First-principles data

Crystal	Symmetry	Case	Functional	Remark	Result
RhSi (rhodium silicide)	No. 62	sodium substitutional on rhodium (Na_Rh)	RPBE on r2SCAN geometries	not checked against measurements	solution energy of Na relative to bulk Na and bulk Rh 3.60 eV
AuAl2 intermetallic	No. 225	sodium substitutional on aluminum (Na_Al), element-rich limits at μi = μi(pure element) or where a vacancy formation energy reaches zero, other compounds neglected	PBEsol on r2SCAN geometries	not checked against measurements	solution energy of Na under Au-rich conditions, relative to bulk Na 0.65 eV; solution energy of Na under Al-rich conditions, relative to bulk Na 1.33 eV
Ru2Al3	I4/mmm	Nb on Al's site, the lowest of the inequivalent sites, rich limits set by the pure elements or spontaneous vacancies, ignoring other compounds	PBEsol on r2SCAN geometries	not checked against measurements	solution energy of Nb under Ru-rich conditions, relative to bulk Nb -0.98 eV; solution energy of Nb under Al-rich conditions, relative to bulk Nb 0.14 eV
an extra Ag atom in organosilicate glass (SiCOH) with one methyl group to three Si	-	charge +1, Fermi level at mid-gap, mean over cells' lowest sites	PBEsol on r2SCAN geometries	not checked against measurements; the glass is a bond-switching model	insertion energy relative to bulk Ag 2.27 eV; solution energy relative to an isolated Ag atom -0.82 eV
TiSi2 (titanium silicide)	No. 63	V_Ti–Ar complex, Ar coordinated by 10 Si and 2 Ti, vacancy formation energy included, Ar referenced to Ar gas and removed Ti to elemental Ti	RPBE on rescaled r2SCAN geometries	not checked against measurements	solution energy E_sol excluding zero-point energy 9.15 eV; ΔE_sol (with r2SCAN ZPE correction) 9.20 eV
Ta4N5 (tantalum nitride)	No. 87	rhenium at an interstitial site (Re_i)	optB86b-vdW on r2SCAN geometries	not checked against measurements	heat of solution of Re from bulk rhenium 3.40 eV
TiB2 (titanium boride)	No. 191	indium substitutional on titanium (In_Ti), element-rich limits at μi = μi(pure element) or where a vacancy formation energy reaches zero, other compounds neglected	optB86b-vdW on r2SCAN geometries	not checked against measurements; may not be converged with the cell's size	solution energy of In under Ti-rich conditions, relative to bulk In 6.90 eV; solution energy of In under B-rich conditions, relative to bulk In 3.61 eV
ZrB2 (zirconium boride)	No. 191	magnesium substitutional on zirconium (Mg_Zr), element-rich limits at μi = μi(pure element) or where a vacancy formation energy reaches zero, other compounds neglected	DFT (r2SCAN)	not checked against measurements; may not be converged with the cell's size	solution energy of Mg under Zr-rich conditions, relative to bulk Mg 2.71 eV; solution energy of Mg under B-rich conditions, relative to bulk Mg -0.49 eV